Within r2SCAN+rVV10, the reaction HfCl4 → HfCl3* + Cl* at a full inhibitor layer of iodoethane (bound by EtI → C2H5* + I*; 2.7 per nm²), less one molecule per cell, on bare (111) face of copper (supercell area of 1.48 nm²) is found to have a Bader atomic charge of the Cu atom taking part in the reaction, at the transition state of 0.12 e, a Bader atomic charge of the Hf atom taking part in the reaction, at the transition state of 2.19 e and a Bader atomic charge of the Cl atom taking part in the reaction, at the transition state of -0.59 e.